Computed values

Calculations on CrW3Si8 [C222] with LAK yield a theoretical energy gap of 0.0 eV.
Calculations on Zr$_2$Ir [I4/mcm] with PET-OMat-S (machine-learned potential) (remark: without LO-TO splitting) yield a highest Γ-point phonon frequency of 193 cm^-1.
With GGA-PBEsol, we obtain for AgCuIn$_2$Te$_4$ [I-4] (pressure: 4 GPa) a theoretical E$_g$ (direct) of 0.225 eV.
With r²SCAN, we obtain for Zr$_2$CoSi$_2$ [C2/m] a smallest first-neighbour distance of silicon of 2.255 angstrom and a first-shell Si bond distance (max.) of 2.892 angstrom.
With GGA-PBEsol, we obtain for FeAsTe [P2$_1$/c] ([010] axis strained by -3%, remaining dimensions unchanged) a minimum optical phonon frequency ω$_{min}$ at the Γ point (imaginary modes negative) of 101.2 cm^-1.
With PBE0, we obtain for RuPSe [P2$_1$/c] a theoretical E$_g$ (direct) of 2.148 eV.
Calculations on Zn$_3$GaAlS$_6$ [R3m] with r²SCAN yield a density of 3.768 g/cm^3, an average nearest-neighbor distance of 2.307 angstrom, a unit-cell parameter a of 3.711 angstrom, a unit-cell edge length c of 53.80 angstrom and an average distance from the S site to its first coordination shell of 2.406 angstrom.
With GGA-PBEsol, we obtain for Mg$_3$AgCu$_2$ [P-3m1] a cell volume per atom of 16 A^3/atom.